| formula | symmetry | method | remark | maximum zone-center phonon frequency (no LO-TO splitting) [cm⁻¹] |
|---|---|---|---|---|
| PtSnS4 | C2/m | PBE+D3(BJ) | without LO-TO splitting | 330 |